compound & space group & case & theory & remark & result \\
\hline
transition structure for formation of SnH2(CH3)2 and BH2CH3 via gas-phase ligand exchange of SnH(CH3)3 with BH3 & - & singlet PES & ωB97X-D3(BJ) & - & distance between the B and C atoms of the bond being made 2.01 Å; Mayer bond index for the forming B-C bond 0.46 \\
product complex of the gas-phase ligand exchange ZnCl2 + Al(N(CH3)2)3 → Zn(N(CH3)2)Cl + Al(N(CH3)2)2Cl & - & S = 0 & r2SCAN-D4//ωB97X-D3(BJ) & not checked against measurements & relative enthalpy ΔH at 298 K (isolated reactants taken as zero) -197.1 kJ/mol \\
the reaction Ni(tmeda)(CH3)Cl* → Ni(tmeda)Cl* + CH3* on Al-terminated NiAl(100) & - & tmeda: tetramethylethylenediamine & harmonic transition-state theory on r2SCAN+rVV10//rev-vdW-DF2 & the same calculation in rev-vdW-DF2 missed its lab check on barriers; the saddle has no imaginary mode on a rigid slab & log10 of the reverse rate coefficient in s⁻¹ per surface site at 300 °C, for unit coverages of the reacting species -1.5 \\
pristine β-Si3N4(0001) & - & Ti atom (bonded to 4 N, and to N of the surface) of intact adsorbed Ti(NMe2)4, adsorbate coverage of 0.67 per nm² & r2SCAN ΔSCF on r2SCAN+rVV10 geometries & not checked against measurements; the surface is metastable, as it has a lower form; at best metastable, as a reacted form is lower; less sure for a transition metal in a compound & initial-state part of the Ti 2p3/2 shift (relative to Ti bonded to 4 N in gaseous Ti(NMe2)4) 3.97 eV \\
reaction Mo(acac)3* → Mo(CH3C(O)CC(CH3)O)(acac)2* + H* on Mo(110) predosed with 14.3 Zn per nm² & - & 1.75 nm² cell, acac: acetylacetonate & rev-vdW-DF2 & this method missed its lab check on clean surfaces' barriers; the clean surface was searched harder than the layer; it binds differently on the clean surface & transition-state destabilisation relative to the clean surface, both energies referenced to the gas (positive = less stable) 7.28 eV \\
V_O–H complex near the a-Al2O3/a-SiO2 interface & - & 0.5 angstroms inside the SiO2 (amorphous) from interface 1 & HSE06 hybrid DFT & one site in one model; a metastable level; the defect moves or rebonds away from this site; includes a wider rearrangement of the stack; this method missed its lab check & thermodynamic charge-state transition energy (0/-1) measured from the valence band top of amorphous Al2O3 3.68 eV \\
gaseous TeCl(OSiMe3) & - & name: chloro(trimethylsiloxo)tellurium & ωB97M-V without VV10//ωB97X-D3(BJ) & - & μ 2.04 D \\
bare, unpassivated (-111) surface of the monoclinic polymorph of HfO2 & - & surface Hf atom (bonded to 6 O, and to O of the adsorbate; 1.3 Å below the adsorbate-free surface's top heavy atom) beside intact adsorbed CF3COOH, adsorbate coverage of 0.76 per nm² & r2SCAN on r2SCAN+rVV10 geometries & at best metastable, as a reacted form is lower; a bond of the surface opens & ground-state q_Bader(Hf) 2.64 e; Bader charge of Hf with the core hole (hole charge included) 2.79 e \\
gas-phase dissociation VCpF → VF + Cp & - & - & B2GP-PLYP-D3(BJ)//ωB97X-D3(BJ) & not checked against measurements & 0 K bond dissociation energy 4.66 eV \\
aqueous reaction with reactants H2O and Se(GeH3)(GeH2OH) and products SeH(GeH3) and GeH2(OH)2 & - & un-ionized molecules at 1 M in pure water, without explicit solvation & LC-ωPBE-D3(BJ)/SMD//B3LYP-D4 & checked against only a few measurements & G(products) − G(reactants) at 25 °C 17.6 kJ/mol \\
cubic yttria & - & Al(Y)–Ge(Y) complex, charge -1, C1 symmetry, local vibrational mode: the 3rd highest of 3 found about its light atoms, mostly of atoms other than the defect's Al & r2SCAN meta-GGA & its lab check passed, but had no case like this; may lie within the host's longitudinal optical band & mode frequency (harmonic) 631 cm^-1 \\
α-Al2O3 & R-3c & Zr on Al's site next to interstitial H, charge +1, spin 1/2, about C1 symmetry & HSE06 hybrid DFT & this charge is never the stable one & total net spin on aluminum atoms 0.01 electrons; total net spin on hydrogen atoms 0.54 electrons; total net spin on oxygen atoms 0.34 electrons; total net spin on zirconium atoms 0.11 electrons \\
Langmuir–Hinshelwood step cyclo[CH2CHCHCH2CHCHCHCH](a) + O(a) → cyclo[CH2CHCHCHCHCHCHCH](a) + OH(a) over Rh(100) & - & - & rev-vdW-DF2 & - & length of the breaking C-H bond in the transition state 1.33 Å; TS H···O distance (bond formation) 1.30 Å; abs(ν_imag) at the TS, rigid slab 1442 cm^-1; net Bader charge of the adsorbate at the transition state -0.81 e; ΔE_ZPE‡ for the forward reaction -0.13 eV \\
amorphous In-Ga-Zn-O (In:Ga:Zn = 1:1:4) & - & Zn atom (bonded to 4 O; 3.80 Å from the defect) at an O vacancy holding one H (charge +1; as H on metal; the missing O was bonded to 1 In, 1 Ga and 2 Zn; nearest metals Ga at 1.8 Å, Zn at 2.0 Å, In at 2.5 Å, Zn at 2.6 Å and Ga at 3.2 Å) & LAK on r2SCAN geometries & such values missed their lab check; a learned potential made the glass; the sign means little, as η is near 1 & ⁶⁷Zn quadrupolar coupling constant C_Q 15.4 MHz \\
c-boron arsenide & - & Cu(i) center, charge state +1 & PBEsol (partly with r2SCAN force constants) + T-matrix & not checked against measurements & lowest resonance frequency of phonon scattering from scattering phase shifts, sharp and broad resonances alike 3.2 THz \\
α-cristobalite SiO2(101) with 4.9 single silanols per nm² & - & etch step H(g) → H (on its neighbour O), with none of the surface's bonds parted, though O-Si is stretched to 2.3 Å (the first reaction of H• near the Si-O back bond of (*O)2(*S)SiF; S in place of one of the site's O neighbours), 1.63 nm² cell & transition-state theory on RPBE//r2SCAN+rVV10 & r2SCAN+rVV10 missed its lab check on barriers; another bond may react more easily; semilocal DFT tends to lower or remove radicals' barriers & log10 r (r in s⁻¹ per free site) from the gas phase at 1 Torr, 25 °C -21.0; log10 r (r in s⁻¹ per free site) from the gas phase at 1 Torr, 250 °C -9.8; log10 r (r in s⁻¹ per free site) from the gas phase at 1 Torr, 600 °C -3.9 \\